Simulation summary

- Au(100) surface carrying 0.7 adsorbed iodine atoms per nm², with no termination before adsorption, cell area 1.34 nm²: r²SCAN+rVV10 ⟨q_Bader⟩, added I, CN_Au = 2 -0.12 e, average I–Au bond length of added I bonded to 2 Au 2.724 angstrom
- Cu (Fm-3m), random substitution of copper by rhodium, c = 2.9/100 per lattice site: LDA on PBEsol geometries N(EF) 0.31 states/(eV atom)
- CoSi2 (Fm-3m), interstitial H, most stable site, H taken from H2 gas: r²SCAN+rVV10 on rescaled r²SCAN geometries (remark: not checked against measurements) solution energy without ZPE correction 0.87 eV, energy of dissolution (r2SCAN ZPVE included) 0.94 eV
- solid BaF2 (Fm-3m), etch reaction BaF2(s) + 2 NH3(g) → BaF2(NH3)2(g): RPBE//r²SCAN+rVV10 (remark: only r2SCAN+rVV10 has a lab check's verdict) ΔE_overall per atom removed 1.83 eV
- fragmentation of an isolated HfCl3(NCO) molecule into HfCl3⁻ and NCO upon electron attachment: CCSD(T)//ωB97X-D3(BJ) (remark: not checked against measurements) 0 K thermochemical threshold energy 4.00 eV
- RuAl (Pm-3m), La migration by the vacancy mechanism, starting from La on Ru's site and a vacancy of Ru, whose lowest pair has La moved to Al's site: RPBE on r²SCAN geometries (remark: not checked against measurements; the host rearranges differently round the pair and the lone vacancy) solute–vacancy binding enthalpy at 0 K (positive when the pair is bound) 0.77 eV
- monoclinic HfO2 (P21/c), In on Hf's site next to N on O's site, in its lowest form at each charge: HSE06 (remark: not checked against measurements) ΔV_rel (q = +1, EF = EV) 5.1 Å³, relaxation volume ΔV_rel of the +1 charge state, Fermi energy at the conduction band edge 5.2 Å³
- amorphous Si3N4 surface terminated with 4.3 NH2 and 4.3 NH per nm², etch step (*N)2SiF2 + HF(g) + H2O(g) → (*N)SiF3 + *NH + H2O(g) (HF breaking the Si-N back bond, with H2O as the proton's relay; once the site has reacted with 1 HF), Si center, neighbors before reaction F (1.59 Å), F (1.60 Å), N (1.71 Å) and N (1.73 Å), scission of the 1.71 Å bond, 1.16 nm² cell: r²SCAN+rVV10 (remark: one patch of a glass that a learned potential made; one site of one small amorphous model; the surface is metastable, as it has a lower form) zero-point vibrational energy (ZPVE) contribution to the transition state energy relative to isolated reactants 0.06 eV
- zinc-blende BP, W incorporated on the B sublattice, charge-neutral, 1 unpaired spin: HSE06 (remark: rough, as its electronic state depends on the k-points; the force constants are rough) on-site force constant of W along the softest direction 30.0 eV/Å², on-site force constant of W along the intermediate principal axis 31.7 eV/Å², largest eigenvalue of the on-site force-constant matrix of W 31.7 eV/Å²
- Mg atom at the [1-210]-axis symmetric tilt grain boundary on the (10-13) plane of hcp Ru, one impurity atom per 0.67 nm²: r2SCAN (remark: not checked against measurements; the host has moments that may be an artifact) solute energy at the most stable free-surface site on either side of the fracture, relative to substitutional solution in bulk Ru (negative = segregates) -2.13 eV
- 2H-AlN, complex formed by O incorporated on the N sublattice and O incorporated on the N sublattice, charge -1, spin 1/2, about C1 symmetry, nucleus: Al with 1 O at 1.91 Å and 3 N at 1.93 to 1.98 Å, with the most spin: PBEsol on HSE06 geometries (remark: this charge is never the stable one) ²⁷Al quadrupolar coupling constant -2.57 MHz, net unpaired spin inside the atomic Voronoi polyhedron 0.153 electrons
- intermediate of the gas-phase ligand exchange Ti(N(CH3)2)2Cl2 + BH3 → TiH(N(CH3)2)2Cl + BH2Cl, on the singlet surface, new bonds made with the old ones still present: ωB97X-D3(BJ) distance between the Ti and Cl atoms whose bond is broken in the reaction 2.52 angstrom, titanium-chlorine bond order from Mayer analysis for the bond that the reaction breaks 0.44, distance between the B and H atoms whose bond is broken in the reaction 1.24 angstrom, boron-hydrogen bond order from Mayer analysis for the bond that the reaction breaks 0.73, r(Ti–H) for the bond made in the reaction 2.03 angstrom, Mayer bond order (MBO) of the Ti–H bond created during the reaction 0.24